Calculated properties

| Formula | Symmetry | Functional | Absorption of a small sphere in water (400 to 700 nm) [μm²/μm³] | Absorption of a small sphere in water (700 to 1350 nm) [μm²/μm³] |
|---|---|---|---|---|
| orthorhombic Al6 Au1 Ni5 | Cmmm | DFT-r2SCAN | 18 | 11 |
| cubic Ba1 Mg1 Sr1 Zn1 | F$\bar{4}$3m | DFT-r2SCAN | 34 | 8.7 |
| rhombohedral Al4 Zn1 | R$\bar{3}$m | DFT-r2SCAN | 3.2 | 0.93 |
| RuRh3Ga4 | P4/mmm | DFT-r2SCAN | 14 | 6.9 |
| orthorhombic Co2 Sc1 Ti1 Zr2 | Ibam | DFT-r2SCAN | 10 | 5.2 |
| orthorhombic Ca1 Cu3 Zn2 | Cmcm | DFT-r2SCAN | 24 | 3.0 |
| rhombohedral As4 Ge1 Rh10 | R$\bar{3}$m | DFT-r2SCAN | 19 | 7.9 |
| orthorhombic Pd1 Pt6 Sb2 | Immm | DFT-r2SCAN | 17 | 4.4 |
| orthorhombic Au4 Ga1 Sr1 | Cmcm | DFT-r2SCAN | 25 | 3.2 |
| tetragonal C1 Ga1 Ti3 | P4/mbm | DFT-r2SCAN | 11 | 4.7 |
| LaCu4Ge2 | Cmmm | DFT-r2SCAN | 20 | 6.5 |
| tetragonal Ba1 In2 Rh1 Zn1 | P4/mmm | DFT-r2SCAN | 14 | 4.5 |
| monoclinic La2 N1 Ru2 Sn2 | C2/m | DFT-r2SCAN | 14 | 6.4 |
| orthorhombic Al1 Au4 Cu1 | Cmmm | DFT-r2SCAN | 25 | 1.5 |
| monoclinic Ga1 In1 | C2/m | DFT-r2SCAN | 5.5 | 1.7 |
| orthorhombic Ge1 Rh2 Si1 | Pmn2$_1$ | DFT-r2SCAN | 9.0 | 4.4 |
| PtAgZn4 | C2/m | DFT-r2SCAN | 18 | 3.3 |
| tetragonal Ca2 Cu1 Zn7 | P$\bar{4}$m2 | DFT-r2SCAN | 28 | 2.5 |
| monoclinic Pt1 Ru1 Y4 | C2/c | DFT-r2SCAN | 17 | 6.6 |
| tetragonal Mg1 Pd2 Sb1 | P4/mmm | DFT-r2SCAN | 23 | 5.6 |
| BiMo6Se8 | R-3 | DFT-r2SCAN | 7.9 | 4.7 |
| orthorhombic Ga1 Ge3 Zr2 | Amm2 | DFT-r2SCAN | 9.4 | 4.5 |
| rhombohedral Al1 Cr1 Fe1 Mn1 | R3m | DFT-r2SCAN | 12 | 4.1 |
| orthorhombic Cu2 Pd3 Si1 | Cmmm | DFT-r2SCAN | 23 | 5.3 |